DFT results

| compound | symmetry | functional | result |
|---|---|---|---|
| Nd2CuAgPb2 | P3m1 | PBEsol | density 9.95 g/cm³; states at Fermi level 0.17 per eV per atom |
| Li2Tl2OBr2 | I4/mmm | rev-vdW-DF2 | density 6.20 g/cm³ |